reaction CH₃N(C)CH₂* + O* → CH₃N(C)CH* + OH* on the W(110) surface by RPBE//rev-vdW-DF2 → reaction barrier referenced to the separately adsorbed reactants 1.61 eV
the reaction NH3* + Cl* → NH2* + HCl* on Si-terminated IrSi(011) (axes b < a < c) by r2SCAN+rVV10//rev-vdW-DF2 (remark: the same calculation in rev-vdW-DF2 missed its lab check) → reaction barrier referenced to the separately adsorbed reactants 1.61 eV
reaction CHCHCHCHCCHC* + O* → CCHCHCHCCHC* + OH* on the Ru(10-11) surface by rev-vdW-DF2 (remark: this method missed its lab check) → reaction barrier referenced to the separately adsorbed reactants 1.33 eV
the reaction CH3C(N)NC(CH2)CH2O* + O* → CH3C(N)NC(CH2)CHO* + OH* on Cu(111) by RPBE//rev-vdW-DF2 → reaction barrier referenced to the separately adsorbed reactants 1.15 eV
reaction MoOCl₄* + Zn* → MoOCl₃* + ZnCl* on the Mo(110) surface by r2SCAN+rVV10//rev-vdW-DF2 (remark: the same calculation in rev-vdW-DF2 missed its lab check; only an estimate, as no saddle converged) → reaction barrier referenced to the separately adsorbed reactants 0.05 eV
the reaction SiF* + H* → HF* + Si* on Rh(211) by r2SCAN+rVV10//rev-vdW-DF2 (remark: the same calculation in rev-vdW-DF2 missed its lab check; the slab's lower magnetic state isn't used) → reaction barrier referenced to the separately adsorbed reactants 2.13 eV
reaction of adsorbed NH₃ with adsorbed F to form adsorbed NH₂ and adsorbed HF on the Si-terminated (112) surface of MoSi₂ in the tetragonal structure by RPBE//rev-vdW-DF2 (remark: the top lies below the separated reactants or products) → reaction barrier referenced to the separately adsorbed reactants 1.18 eV
Langmuir–Hinshelwood reaction between MoO(NH)Cl₄* and H* giving MoO(NH)Cl₃* and HCl* on Mo/N-terminated beta-Mo₂N(001) by r2SCAN+rVV10//rev-vdW-DF2 (remark: the same calculation in rev-vdW-DF2 missed its lab check; a much lower path may exist; only an estimate, as no saddle converged; further bonds break past the saddle) → reaction barrier referenced to the separately adsorbed reactants 2.47 eV
reaction Cu(Cp)* + H* → Cu* + CpH* on Al-terminated θ-CuAl2(001) by optB88-vdW//rev-vdW-DF2 (remark: the same calculation in rev-vdW-DF2 missed its lab check; the saddle is only one stage's, and another may be higher; DFT didn't follow the whole path) → reaction barrier referenced to the separately adsorbed reactants 0.94 eV
reaction Ti(CH3CH(CH3)O)4* + H* → Ti(CH3CH(CH3)O)3* + CH3CH(CH3)OH* on Al-terminated γ-TiAl(110) by RPBE//rev-vdW-DF2 → reaction barrier referenced to the separately adsorbed reactants 1.72 eV
the reaction AlH2* + CoCl2* → AlH2Cl* + CoCl* on Al/Co-terminated CoAl(110) by RPBE//rev-vdW-DF2 (remark: the saddle is only one stage's, and another may be higher; DFT didn't follow the whole path; the top lies below the separated reactants or products) → reaction barrier referenced to the separately adsorbed reactants -0.28 eV
reaction N₂H₄* + F* → NH₂NH* + HF* on the Ir(211) surface by optB88-vdW//rev-vdW-DF2 (remark: the same calculation in rev-vdW-DF2 missed its lab check; the top lies below the separated reactants or products) → reaction barrier referenced to the separately adsorbed reactants 0.26 eV
the reaction H2O* + O* → 2 OH* on Si-terminated NbSi2(10-12) by optB88-vdW//rev-vdW-DF2 (remark: the same calculation in rev-vdW-DF2 missed its lab check; the surface itself rearranges) → reaction barrier referenced to the separately adsorbed reactants 0.20 eV
NH₂* + O* → NH* + OH* on the Si-terminated PtSi(011) surface (b < a < c) by r2SCAN+rVV10//rev-vdW-DF2 (remark: the same calculation in rev-vdW-DF2 missed its lab check; the surface itself rearranges) → reaction barrier referenced to the separately adsorbed reactants 0.51 eV
Al(C₂H₅)₂* + NiCl₂* → Al(C₂H₅)₂Cl* + NiCl* on NiAl(110) (Al/Ni termination) by RPBE//rev-vdW-DF2 (remark: the saddle is only one stage's, and another may be higher; DFT didn't follow the whole path) → reaction barrier referenced to the separately adsorbed reactants 0.53 eV
AlH₃I* + TiI₃* → TiHI₃* + AlH₂I* on Al₃Ti(110) (Al termination) by RPBE//rev-vdW-DF2 → reaction barrier referenced to the separately adsorbed reactants 0.29 eV